{"formula": "PbIn₂HgI₂Cl₂", "sg": "No. 8", "xc": "LDA", "remark": "doubtful: it includes the strain energy of another functional's geometry", "energy relative to the composition-weighted average of HgIn₂PbCl₄ and HgIn₂PbI₄ in their C2/m forms [meV per atom]": 19.47}